First-principles data

r²SCAN gives Ni$_2$PtAl$_3$ (#156) a ρ$_{calc}$ of 8.124 g/cm3, a mean distance to the closest neighbouring atom of 2.466 angstrom, a lattice parameter a of 2.771 angstrom, a c of 12.10 angstrom and a mean Pt-site bond distance (CN = 12) of 2.707 angstrom.

r²SCAN predicts that Ta$_3$Hf$_3$GeSi$_2$ (#189) has a ρ$_{calc}$ of 12.61 g/cm3, a mean distance to the closest neighbouring atom of 2.682 angstrom, a lattice parameter a of 7.126 angstrom, a c of 3.616 angstrom and a mean Ta-site bond distance (CN = 11) of 2.971 angstrom.

r²SCAN gives Zr$_4$Si$_2$CN (#164) a ρ$_{calc}$ of 5.857 g/cm3, a mean distance to the closest neighbouring atom of 2.426 angstrom, a lattice parameter a of 3.293 angstrom, a c of 13.50 angstrom and a mean Zr-site bond distance (CN = 3) of 2.293 angstrom.

GGA-PBEsol gives ScTaNb (#156) a ρ$_{calc}$ of 9.397 g/cm3, a mean distance to the closest neighbouring atom of 2.832 angstrom, a lattice parameter a of 4.743 angstrom, a c of 2.891 angstrom and a mean Sc-site bond distance (CN = 14) of 3.077 angstrom.

rev-vdW-DF2 predicts that InCl3 (Immm) (at 2 GPa) has a ρ$_{calc}$ of 3.851 g/cm3, a mean distance to the closest neighbouring atom of 2.525 angstrom and a mean In-site bond distance (CN = 4) of 2.523 angstrom. Experiment gives InCl3 (C2/m) at ambient pressure a density of 3.46 g/cm³ (298 K).

r²SCAN predicts that TaGe (#225) has a ρ$_{calc}$ of 11.79 g/cm3, a mean distance to the closest neighbouring atom of 2.614 angstrom, a lattice parameter a of 5.228 angstrom and a mean Ge-site bond distance (CN = 6) of 2.614 angstrom.

GGA-PBEsol gives sodium selenide (#224) a ρ$_{calc}$ of 1.716 g/cm3, a mean distance to the closest neighbouring atom of 2.698 angstrom, a lattice parameter a of 6.231 angstrom and a mean Na-site bond distance (CN = 2) of 2.698 angstrom. Measurements on Na2Se (Fm-3m) find a density of 2.6 g/cm³.

GGA-PBEsol gives CoCu (#5) a ρ$_{calc}$ of 9.350 g/cm3, a mean distance to the closest neighbouring atom of 2.437 angstrom, a lattice parameter a of 8.635 angstrom, a lattice parameter b of 4.951 angstrom, a c of 4.339 angstrom and a cell angle beta (conventional cell) of 110.3 degrees.